DFT results

Pd4Zn2GaSn (#123) | r²SCAN | plasma frequency: 7.21 eV | r.m.s. Fermi speed: 9.22 ×10⁵ m/s | electrical resistivity times electron MFP: 8.99 ×10⁻¹⁶ Ω m² | minimum plasma frequency: 7.13 eV | Drude plasma energy (maximum over directions): 7.37 eV | ρ_0λ along the best axis: 8.75 ×10⁻¹⁶ Ω m²
K3Ce2NpSe6 (C2/m) | r2SCAN+rVV10 | ΔE_f: -1.96 eV atom⁻¹